Simulation summary

formula; system; functional; remark; result
low-density non-crystalline InGaZnO4 (mass density 4.75 g/cm³); "O atom (bonded to 1 In, 1 Ga and 1 Zn; 2.00 Å from the defect) at interstitial H (charge +1; as a hydroxyl; nearest metals In at 2.6 Å, In at 2.6 Å, Zn at 2.8 Å, In at 2.8 Å and Zn at 3.0 Å)"; LAK on r2SCAN geometries; "such values missed their lab check; a learned potential made the glass"; ¹⁷O quadrupolar coupling constant C_Q 3.45 MHz
amorphous indium gallium zinc oxide with an atomic ratio of In:Ga:Zn = 2:1:1; "O atom (bonded to 3 In and 1 Ga; 3.46 Å from the defect) at interstitial H (charge -1; as a hydroxyl; nearest metals Ga at 2.5 Å, Ga at 2.6 Å, In at 2.7 Å, In at 2.7 Å and In at 2.8 Å)"; DFT-r2SCAN; "such values missed their lab check; a learned potential made the glass; metals trap two of the electrons, and in HSE06 such forms are almost never as stable as charge +1; includes a lasting rearrangement of the glass"; "¹⁷O quadrupolar coupling constant C_Q 2.99 MHz; EFG asymmetry parameter η 0.30"
amorphous indium gallium zinc oxide with an atomic ratio of In:Ga:Zn = 1:1:2; "O atom (bonded to 1 In, 1 Ga and 1 Zn; to 1 In, 1 Ga and 2 Zn without the defect; 3.25 Å from the defect) at interstitial H (charge -1; as a hydroxyl; nearest metals Ga at 2.4 Å, In at 2.6 Å, Zn at 2.9 Å, Ga at 3.1 Å and Ga at 3.3 Å)"; HSE06 on r2SCAN geometries; "such values missed their lab check; a learned potential made the glass; metals trap two of the electrons, and in HSE06 such forms are almost never as stable as charge +1; includes a lasting rearrangement of the glass; the sign means little, as η is near 1"; ¹⁷O quadrupolar coupling constant C_Q 4.50 MHz
amorphous indium gallium zinc oxide with an atomic ratio of In:Ga:Zn = 4:2:3; "O atom (bonded to 1 Ga and 2 Zn; 2.40 Å from the defect) at interstitial H (charge -1; as a hydroxyl; nearest metals Zn at 2.4 Å, Zn at 2.4 Å, Ga at 2.5 Å, Zn at 2.6 Å and Ga at 2.8 Å)"; DFT-r2SCAN; "such values missed their lab check; a learned potential made the glass; it may ionize in a larger cell; metals trap two of the electrons, and in HSE06 such forms are almost never as stable as charge +1"; "¹⁷O quadrupolar coupling constant C_Q 5.84 MHz; EFG asymmetry parameter η 0.42"
amorphous indium gallium zinc oxide with an atomic ratio of In:Ga:Zn = 1:3:6; "O atom (bonded to 1 Ga and 3 Zn; 2.88 Å from the defect) at an O vacancy holding one H (charge +1; as H on metal; the missing O was bonded to 1 Ga and 2 Zn; nearest metals Ga at 1.8 Å, Zn at 1.9 Å, Zn at 2.3 Å, Zn at 2.6 Å and Ga at 3.3 Å)"; HSE06 on r2SCAN geometries; "such values missed their lab check; a learned potential made the glass"; ¹⁷O quadrupolar coupling constant C_Q -2.29 MHz
amorphous In-Ga-Zn oxide (In:Ga:Zn = 2:2:1); O atom (bonded to 3 In at 2.04 to 2.07 Å), defect-free, quenched sample 2; LAK on r2SCAN geometries; "such values missed their lab check; a learned potential made the glass"; ¹⁷O quadrupolar coupling constant C_Q 3.70 MHz
amorphous Ga-Zn oxide (Ga:Zn = 2:1); "O atom (bonded to 3 Ga; 2.69 Å from the defect) at an O vacancy holding two H (charge 0; as two H on metals; the missing O was bonded to 3 Ga; nearest metals Ga at 1.9 Å, Ga at 2.0 Å, Ga at 2.4 Å, Ga at 3.3 Å and Ga at 3.4 Å)"; DFT-r2SCAN; "such values missed their lab check; a learned potential made the glass"; "¹⁷O quadrupolar coupling constant C_Q 5.98 MHz; EFG asymmetry parameter η 0.26"
amorphous indium gallium zinc oxide with an atomic ratio of In:Ga:Zn = 10:1:1; "O atom (bonded to 4 In; 2.93 Å from the defect) at interstitial H (charge +1; as a hydroxyl; nearest metals In at 2.5 Å, In at 2.6 Å, In at 2.6 Å, In at 2.9 Å and In at 3.1 Å)"; HSE06 on r2SCAN geometries; "such values missed their lab check; a learned potential made the glass"; ¹⁷O quadrupolar coupling constant C_Q 2.12 MHz
amorphous In-Ga oxide (In:Ga = 1:2); "O atom (bonded to 1 In and 2 Ga; 3.18 Å from the defect) at an O vacancy holding one H (charge +1; as H on metal; the missing O was bonded to 4 In; nearest metals In at 2.1 Å, In at 2.2 Å, In at 2.3 Å, Ga at 3.3 Å and In at 3.6 Å)"; LAK on r2SCAN geometries; "such values missed their lab check; a learned potential made the glass"; ¹⁷O quadrupolar coupling constant C_Q 4.65 MHz
amorphous indium gallium zinc oxide with an atomic ratio of In:Ga:Zn = 3:1:1; O atom (bonded to 2 In and 2 Zn at 1.94 to 2.36 Å), defect-free quenched configuration #4; LAK on r2SCAN geometries; "such values missed their lab check; a learned potential made the glass"; ¹⁷O quadrupolar coupling constant C_Q -4.57 MHz
amorphous In-Ga-Zn oxide (In:Ga:Zn = 3:1:2); O atom (bonded to 1 Ga and 2 Zn at 1.86 to 1.94 Å), defect-free, quenched sample 5; HSE06 on r2SCAN geometries; "such values missed their lab check; a learned potential made the glass"; ¹⁷O quadrupolar coupling constant C_Q 5.28 MHz
amorphous In-Ga-Zn oxide (In:Ga:Zn = 1:2:1); "O atom (bonded to 1 In and 2 Ga; 2.11 Å from the defect) at interstitial H (charge +1; as a hydroxyl; nearest metals Ga at 2.4 Å, Zn at 2.7 Å, In at 2.7 Å, Ga at 2.8 Å and In at 3.0 Å)"; HSE06 on r2SCAN geometries; "such values missed their lab check; a learned potential made the glass"; ¹⁷O quadrupolar coupling constant C_Q 4.82 MHz
amorphous InGaO_x (In/Ga = 1/1); "O atom (bonded to 1 In and 3 Ga; 2.70 Å from the defect) at an O vacancy holding one H (charge +1; as H on metal; the missing O was bonded to 3 In and 1 Ga; nearest metals Ga at 1.9 Å, In at 2.2 Å, In at 2.5 Å, In at 2.8 Å and In at 3.2 Å)"; HSE06 on r2SCAN geometries; "such values missed their lab check; a learned potential made the glass"; ¹⁷O quadrupolar coupling constant C_Q 2.38 MHz
amorphous indium gallium zinc oxide with an atomic ratio of In:Ga:Zn = 1:3:2; "O atom (bonded to 2 Ga and 1 Zn; 2.66 Å from the defect) at an O vacancy holding one H (charge +1; as H on metal; the missing O was bonded to 2 In, 1 Ga and 1 Zn; nearest metals In at 2.1 Å, In at 2.2 Å, Ga at 2.2 Å, Zn at 2.6 Å and Zn at 3.6 Å)"; DFT-r2SCAN; "such values missed their lab check; a learned potential made the glass"; "¹⁷O quadrupolar coupling constant C_Q -2.98 MHz; EFG asymmetry parameter η 0.57"
amorphous InGaO_x (In/Ga = 3/1); O atom (bonded to 4 In at 2.10 to 2.32 Å), defect-free quenched configuration #2; r2SCAN with semicore states; "such values missed their lab check; a learned potential made the glass"; ¹⁷O quadrupolar coupling constant C_Q 3.76 MHz
amorphous In-Zn oxide (In:Zn = 1:5); O atom (bonded to 4 Zn at 1.91 to 1.95 Å), defect-free, quenched sample 1; r2SCAN with semicore states; "such values missed their lab check; a learned potential made the glass"; ¹⁷O quadrupolar coupling constant C_Q 0.75 MHz